First-principles data

According to r2SCAN shifted to the HSE06 gap+SOC, KCdAu3(CN)6 (P312) has a refractive index at 589 nm (E ⊥ c) of 2.03 and a refractive index along the c axis at 589 nm of 2.04.
According to r2SCAN+rVV10 shifted to the HSE06 gap, NpCs3Br6 (P2_1/c, #14) has a principal refractive index at 589 nm (22° from a) of 1.67, a refractive index at 15° from [001] at a wavelength of 589 nm of 1.67 and a nb(589 nm) of 1.69.
At the r2SCAN shifted to the HSE06 gap level, Pb2TiO(SeO3)2ClF (P21) shows a principal refractive index at 589 nm (30° from a) of 2.01, a refractive index at 52° from [001] at a wavelength of 589 nm of 2.10 and a nb(589 nm) of 2.18.
According to r2SCAN+rVV10 shifted to the HSE06 gap, CsGeICl2 (Cm, #8) has a refractive index n along [100] at λ = 589 nm of 2.07, a nb(589 nm) of 2.11 and a refractive index along the c axis at 589 nm of 3.85.
According to r2SCAN+U shifted to the HSE06 gap, MoAlO4 (Cmmm, #65) has a refractive index n along [100] at λ = 589 nm of 2.82, a nb(589 nm) of 2.33 and a refractive index along the c axis at 589 nm of 2.60.
According to r2SCAN+rVV10 shifted to the HSE06 gap, KAgSrCl4 (P21/m) has a nb(589 nm) of 1.71, a refractive index at 39° from [001] at a wavelength of 589 nm of 1.74 and a principal refractive index at 589 nm (20° from a) of 1.76.
According to r2SCAN shifted to the HSE06 gap, Ba5H(BO3)3 (C2221) has a refractive index n along [100] at λ = 589 nm of 1.78, a nb(589 nm) of 1.78 and a refractive index along the c axis at 589 nm of 1.77.
At the r2SCAN shifted to the HSE06 gap level, Rb2CdCr2O8·2H2O (P-1, #2) shows a RI at 589 nm (vibration direction 13° from b) of 1.87, a refractive index at 33° from [001] at a wavelength of 589 nm of 1.90 and a principal refractive index at 589 nm (33° from a) of 1.92.
At the r2SCAN+rVV10 shifted to the HSE06 gap level, YTbH2I4 (P-6m2, #187) shows a refractive index at 589 nm (E ⊥ c) of 2.42 and a refractive index along the c axis at 589 nm of 2.39.
According to r2SCAN shifted to the HSE06 gap, MgCa2RaSi2O8 (P-3, #147) has a refractive index at 589 nm (E ⊥ c) of 1.76 and a refractive index along the c axis at 589 nm of 1.79.
At the r2SCAN+rVV10 shifted to the HSE06 gap level, SnKRbCl4 (I4mm, #107) shows a refractive index at 589 nm (E ⊥ c) of 2.72 and a refractive index along the c axis at 589 nm of 1.84.
At the r2SCAN shifted to the HSE06 gap level, PaK4O5 (P-1, #2) shows a principal refractive index at 589 nm (51° from a) of 1.52, a refractive index at 45° from [001] at a wavelength of 589 nm of 1.67 and a RI at 589 nm (vibration direction 44° from b) of 2.44.